O-vacancy–S complex near the interface of SiO₂ on the basal polar faces of 4H-SiC, 0.9 Å from interface 1 on the amorphous SiO₂ side, Si-face (0001) 4H-SiC/SiO₂ interface by r²SCAN (remark: one site in one model; shallow levels aren't counted) → stable charge state q for all Fermi levels in the 4H-SiC gap 0.00 e